First-principles data

trigonal In4N3P (P3m1) | r2SCAN | calculated band gap 0.00 eV
MgSnP2 (I-42d), +1.2% uniaxial strain along [110] | PBEsol (remark: doubtful) | static permittivity 12.1